1. gallium zinc oxide (amorphous, 1 Ga per 1 Zn), O atom (bonded to 2 Ga and 1 Zn; 2.73 Å from the defect) (the lower in coupling of 2 such) at an O vacancy holding two H (charge 0; as two H on metals; the missing O was bonded to 2 Ga and 2 Zn; nearest metals Ga at 1.9 Å, Zn at 2.3 Å, Zn at 2.7 Å, Zn at 3.0 Å and Ga at 3.0 Å): DFT-r2SCAN (remark: such values missed their lab check; a learned potential made the glass) oxygen-17 quadrupolar coupling C_Q -5.10 MHz, EFG tensor asymmetry 0.74
2. amorphous InGaZnO4 with a low mass density of 4.75 g cm⁻³, O atom (of a hydroxyl; neighbours Ga at 1.94 Å (which has 4 O), Zn at 2.19 Å (4 O), Zn at 2.21 Å (4 O); H at 0.989 Å; 0.99 Å from the defect) at interstitial H (charge +1; as a hydroxyl; nearest metals Ga at 2.4 Å, Ga at 2.6 Å, Zn at 2.7 Å, Zn at 2.9 Å and In at 3.2 Å): HSE06 on r2SCAN geometries (remark: such values missed their lab check; a learned potential made the glass) oxygen-17 quadrupolar coupling C_Q -4.56 MHz, EFG tensor asymmetry 0.82
3. lone In ad-atom directly on ZrN(100), with no layer in between, unreacted with the surface: r2SCAN+rVV10 (remark: this method missed its lab check) adsorption energy relative to the isolated gas-phase atom (positive = exothermic) 2.60 eV
4. indium gallium oxide (amorphous, 1 In per 1 Ga), 108 O atoms, quenched sample no. 2, free of defects: DFT-r2SCAN (remark: not checked against measurements; a learned potential made the glass) initial-state O 1s core-electron binding energy (CEBE) relative to the mean of all O atoms, averaged across the 9 with bonds to 3 Ga 0.36 eV, mean O 1s core-level binding-energy shift in the initial-state approximation for the 34 sites coordinated by 2 In and 1 Ga, referenced to the mean of all O sites -0.25 eV, mean O 1s core-level binding-energy shift in the initial-state approximation for the 20 sites coordinated by 2 In and 2 Ga, referenced to the mean of all O sites 0.15 eV, initial-state O 1s core-electron binding energy (CEBE) relative to the mean of all O atoms, averaged across the 5 with bonds to 3 In -0.41 eV, mean O 1s core-level binding-energy shift in the initial-state approximation for the 20 sites coordinated by 3 In and 1 Ga, referenced to the mean of all O sites 0.16 eV, mean O 1s core-level binding-energy shift in the initial-state approximation for the 16 sites coordinated by 1 In and 2 Ga, referenced to the mean of all O sites -0.02 eV
5. wurtzite GaN, platinum-on-gallium substitution (Pt(Ga)), charge 0, spin 3/2, about C3v symmetry, nucleus: Ga with 4 N at 1.94 to 1.95 Å, 6.38 Å from the atom with the most spin, mean of 6 alike: r2SCAN on HSE06 geometries (remark: the isotropic part lacks core polarization; in a test radical the isotropic part was over 25% off the all-electron value) ⁶⁹Ga isotropic hyperfine coupling 1.81 MHz, ⁶⁹Ga anisotropic hyperfine parameter b (A∥ = a + 2b) 0.25 MHz
6. reaction Ti(CH3CH(CH3)O)4(g) + Al(CH3CH(CH2)CH3)3(g) → TiAl(s) + 47/16 CH3C(CH2)CH3(g) + 15/4 CH3CH(CH3)OH(g) + 1/4 CH3CHCH2(g) + 1/4 CO(g): rev-vdW-DF2 (remark: this method missed its lab check, putting depositions too far uphill) electronic energy change of the reaction, ΔE 6.20 eV, reaction free energy ΔG(T = 200 °C, pi = 1 bar for each gas) 2.05 eV, reaction free energy ΔG(T = 300 °C, pi = 1 bar for each gas) 1.25 eV, reaction free energy ΔG(T = 400 °C, pi = 1 bar for each gas) 0.45 eV
7. pristine W(110), reaction CoCp(CO)2 → Co(C5H5)(CO)* + CO* (CoCp(CO)2 = dicarbonyl(cyclopentadienyl)cobalt), 1.13 nm² surface unit cell: r2SCAN+rVV10 (remark: not checked against measurements) E(adsorbed products) − E(separated reactants), with the surface annealed -5.42 eV
8. bare RuAl(110), Sn atom (in C6H18N3Sn; bonded to 3 N, and to Ru of the surface) of reacted Sn(NMe2)4 (split into C6H18N3Sn (on Al and Ru) and C2H6N (on Al and Ru)), coverage 1.00 per nm²: PBEsol ΔSCF on r2SCAN+rVV10 geometries (remark: not checked against measurements; other products may be lower) core-level Sn 3d5/2 binding-energy shift (relative to Sn bonded to 4 N in gaseous Sn(NMe2)4, after adding the adsorbate-free surface's work function) -1.31 eV
9. initially bare Al(111), after adsorbing 1.2 O per nm², reaction O(g) → O(surface), 0.83 nm² cell: RPBE//r2SCAN+rVV10 (remark: r2SCAN+rVV10 missed its lab check) avg. reaction energy, zero to current coverage -6.75 eV
10. cubic diamond (C), vacancy–vacancy defect pair (Va(C)–Va(C)), charge 0, spin 1, about C2 symmetry, nucleus: C with 4 C at 1.54 to 1.55 Å, 4.44 Å from the atom with the most spin, mean of 2 alike: PBEsol on HSE06 geometries (remark: the ground state is unsure; may be spin-contaminated) isotropic ¹³C hyperfine coupling constant 6.66 MHz, ¹³C anisotropic hyperfine parameter b (A∥ = a + 2b) 0.91 MHz, spin-up minus spin-down electron count in the atom's Voronoi cell 0.015 electrons
11. 4H-SiC (space group P63mc), F on C's site next to interstitial O, in its lowest form at each charge: DFT-HSE06 (remark: not checked against measurements) defect relaxation volume for q = 0 10.2 Å3, dE_f/dε for biaxial strain in the (001) plane, tension positive, q = 0 -305 meV/%, strain derivative of the defect formation energy for uniaxial stress along [100] (tensile strain positive), charge state 0, minimum over defect orientations -134 meV/%, highest slope of formation energy vs. tensile strain among defect orientations, uniaxial stress along [100], charge 0 -94 meV/%
12. pristine Ru(0001), reaction HfCp2Cl2 → Hf(C5H5)2Cl* + Cl* (HfCp2Cl2 = dichlorobis(cyclopentadienyl)hafnium) at a full inhibitor layer of bis(dimethylamino)dimethylsilane (bound by SiMe2(NMe2)2 → SiC6H17N2* + ½ H2; 1.9 per nm²), 1.57 nm² surface unit cell: rev-vdW-DF2//r2SCAN+rVV10 (remark: not checked against measurements; an unconfirmed saddle; its electronic state is in doubt; the inhibitors move aside, over an unknown barrier) apparent activation energy relative to the separated reactants 0.77 eV, activation barrier relative to the adsorbed state 1.34 eV, inhibitor-induced shift in transition-state energy (inhibited minus uninhibited surface, each at its best site) 2.49 eV
13. pristine Co(0001), reaction MoO2Cl2 → MoO2Cl* + Cl* at a full inhibitor layer of acetylacetone (enol) (bound by Hacac → C5H7O2* + ½ H2; 2.7 per nm²), 1.47 nm² surface unit cell: r2SCAN+rVV10 (remark: not checked against measurements) energy of the adsorbed products relative to the separated reactants -0.56 eV
14. SiH2Cl2* dissociation to SiHCl2* + H* over Br-precovered (8.8 nm⁻²), Si-terminated C54-TiSi2(111), 1.36 nm² surface supercell: harmonic transition-state theory on RPBE//rev-vdW-DF2 (remark: the surface itself rearranges; the layer rearranges into a lower form than its reference; the layer has a lower arrangement that the search missed; counts from the reactant's rearranged layer; the top may be too high, as its layer is in a higher form than the reactant's; the search may have missed a lower arrangement of the layer; may include a further rebuilding of the surface; the layer is metastable; the reactant is unbound in this method, so this means little) 200 °C forward rate constant, log10(k/s⁻¹) -18.1, 300 °C forward rate constant, log10(k/s⁻¹) -12.9, 400 °C forward rate constant, log10(k/s⁻¹) -9.2
15. Gd-substituted wurtzite GaN (33.3% cation-site substitution), film orientation (0001), +1% biaxial strain, single quasi-random Ga32Gd16N48 supercell, mono-domain: DFT (LDA) (remark: not checked against measurements) elastic stiffness C11 225 GPa, elastic stiffness C12 122 GPa, elastic stiffness C13 116 GPa, elastic stiffness C33 215 GPa, elastic stiffness C44 62 GPa
16. reaction MoCp(CO)2(NO)(g) + 4 HCOOH(g) → Mo(s) + 11 CO(g) + 13/2 H2(g) + 1/2 N2(g): CCSD(T) with measured sublimation enthalpies enthalpy of reaction at 298 K 5.04 eV
17. gaseous Ag(PH3)⁻, singlet, in loosely held pieces, anion of: (phosphine)silver: ωB97X-D3(BJ) zero-point vibrational energy 0.669 eV, lowest harmonic vibrational frequency 46 cm-1, maximum harmonic vibrational wavenumber 2446 cm-1
18. initially bare CoSi2(111), ending in a Si-Co-Si trilayer, after adsorbing 24.6 H per nm², surface unit cell of 1.10 nm²: r2SCAN+rVV10 (remark: a rebuilt layer, which a real surface needn't reach; from a provisional projection) avg. ICOHP (Co–Si back bonds, intact), before modification, surface Co binding 2 added H -2.04 eV, mean ICOHP of the intact Co–Si back bonds after modification, for surface Co bonded to 2 added H -1.81 eV
19. 3R-MoS2 (space group No. 160), interstitial titanium (Ti(i)): r2SCAN+rVV10 QTAIM charge of the Ti atom with the defect in the +2 charge state 1.53 e
20. clean NiSi(010) surface (indexed in Pnma with b as the shortest axis), surface Ni atom (bonded to 4 Si, and to C and In of the adsorbate; 0.4 Å above the adsorbate-free surface's top heavy atom) beside intact adsorbed InMe3, adsorption density 0.89 nm⁻²: RPBE ΔSCF on r2SCAN+rVV10 geometries (remark: its lab check passed, but had no case like this; the thin slab distorts; the surface is metastable, as it has a lower form; partly dissociated, with a bond stretched by over 18%; at best metastable, as a reacted form is lower) EB(Ni 2p3/2) − EB(substrate Ni 2p3/2) -0.53 eV
21. InH2 + H⁻ channel of DEA to gaseous InH3: r2SCAN-D4//ωB97X-D3(BJ) (remark: not checked against measurements) thermodynamic threshold (T = 0 K) 2.25 eV
22. wurtzite AlN with Sc on 8.33% of the cation sites, (0001) film at -1% biaxial strain, one quasi-random Al44Sc4N48 cell: DFT-PBEsol (remark: the same calculation in r2SCAN+rVV10 missed its lab check) kt² 7.7 %
23. non-crystalline HfO2 with 6.7 surface OH groups per square nanometer, reaction HfCpCl3 → Hf(C5H5)Cl2* + Cl* (HfCpCl3 = trichloro(cyclopentadienyl)hafnium), 1.19 nm² surface unit cell: optB88-vdW//r2SCAN+rVV10 (remark: r2SCAN+rVV10 missed its lab check on barriers; one patch of a glass that a learned potential made) activation barrier relative to the adsorbed state 0.69 eV, apparent activation energy relative to the separated reactants -1.51 eV
24. clean Si(001)-2×1, strained by −3.0% in its plane, with its top layer of Sb, reaction 2 Sb (top layer) → Sb2(g) + a dimer vacancy (desorption of a group V dimer) at the two atoms of one dimer (bare Sb and bare Sb), 2.22 nm² cell: r2SCAN+rVV10 (remark: for the first to leave a perfect terrace) ZPE correction to the reaction energy, with separated products as the final state -0.07 eV